AuCaAs (11-20) (P6_3mc) (4.4 Å film) was studied in HISS, where its electron affinity equals 3.31 eV. Within DFT (LDA), YSeF (11-20) (P6_3/mmc) (9.9 Å film) is found to have an electron affinity of 4.55 eV. Within SCAN, Al2GeO5 (001) (Cmcm) (9.4 Å film) is found to have an electron affinity of 3.83 eV. AlGa4N3P2 (100) (C2) (7.7 Å film) was studied in PBEsol+D3 (remark: doubtful: the cells may differ in a second way, such as a distortion that only some of them made, so their differences needn't come from the stated change), where its electron affinity equals 4.76 eV. Within WC, CdBeSe2 (100) (Pmn2_1) (11.7 Å film) is found to have an electron affinity of 3.83 eV. In2Zn2O5 (11-20) (R3m) (3.4 Å film) was studied in HSEsol+SOC, where its electron affinity equals 4.22 eV. An isolated sheet of MnCa2I6 (P-31m) (2 layers) was studied in SOGGA, where its electron affinity equals 3.95 eV. The point defect V_Ti[0] in a sheet of SnTiHfS6 (36-atom cell) was studied in hybrid DFT (HSE06), where its electron affinity equals 5.43 eV. The (100) surface of AgHg2BSe4 (I-4) (8.6 Å film) was studied in DFT (LDA), where its electron affinity equals 4.51 eV. GaIn3N2As2 (010) (Cm) (3.8 Å film) was studied in hybrid DFT (HSE06), where its electron affinity equals 3.37 eV. Al2SiTe (110) (I-42d) (6.3 Å film) was studied in mBEEF, where its electron affinity equals 5.14 eV. Within DFT-PBEsol, WZnO4 (001) (P2_1/c) (10.3 Å film) is found to have an electron affinity of 5.06 eV. The (001) surface of CaMgGe (Pnma) (16.6 Å film) was studied in MS-B86bl, where its electron affinity equals 2.21 eV. Within HSE06+D3(BJ), an isolated sheet of Mo2W3S6Se4 (Cm) (1 layer) is found to have an electron affinity of 3.79 eV. Within HISS, the point defect V_Se[0] (3-fold site) in a sheet of Bi2SSe2 (35-atom cell) (remark: doubtful) is found to have an electron affinity of 5.14 eV. Within HISS, a (100) film of Sr2In2O5 (about 14 Å thick (on the ordered crystal's own axes), with Ca for the outermost Sr) is found to have an electron affinity of 2.29 eV. A (001) film of CaTiF6 (about 8 Å thick, with Br for the outermost F) was studied in rev-vdW-DF2, where its electron affinity equals 4.91 eV. Within HSE06+D3, a sheet of WMoSe2Te2 (C2/m) (2 layers) is found to have an electron affinity of 3.22 eV. Within r2SCAN+rVV10, a sheet of RhNbSe2Te2 (Pm) (1 layer) (remark: doubtful) is found to have an electron affinity of 5.03 eV. Within DFT (r2SCAN), vanadium substituting for zirconium in a sheet of ZrHf2S4Se2 (1 in 4) is found to have an electron affinity of 6.01 eV. Within SCAN+rVV10, an isolated sheet of Sn2Pt3SeS9 (Cm) (2 layers) (remark: doubtful) is found to have an electron affinity of 4.83 eV. Within rVV10, a sheet of MgSnGe2O6 (R3) (3 layers) (remark: doubtful) is found to have an electron affinity of 2.76 eV. VGaO4 (110) (Cmcm) (9.2 Å film) was studied in DFT (r2SCAN), where its electron affinity equals 3.77 eV. Within HSE03, BiAgSF2 (110) (Cmcm) (11.0 Å film) is found to have an electron affinity of 3.04 eV. Within BEEF-vdW, the (010) surface of Li2NbO3 (C2/m) (4.4 Å film) is found to have an electron affinity of 2.72 eV. Within HSE12, the point defect V_Sn[0] in a sheet of PtSn2S6 (27-atom cell) is found to have an electron affinity of 4.29 eV. tetragonal AuCsBr3 perovskite (100) (11.5 Å film) was studied in HSE06@PBE, where its electron affinity equals 5.09 eV. Within r2SCAN+D3(BJ), GaHgSbTe (11-20) (R3m) (4.4 Å film) is found to have an electron affinity of 3.82 eV. Mg2CaS3 (11-20) (P-3m1) (9.4 Å film) was studied in DFT (LDA), where its electron affinity equals 3.17 eV. AuNiBaP (100) (P4/nmm) (3.9 Å film) was studied in DFT (r2SCAN), where its electron affinity equals 4.27 eV. Ag2Ba2S2Se (001) (C2/m) (5.9 Å film) was studied in DFT-PBEsol, where its electron affinity equals 2.55 eV. Within vdW-DF2, the (100) surface of Tl2ZnSiTe4 (I-42m) (16.7 Å film) is found to have an electron affinity of 4.97 eV.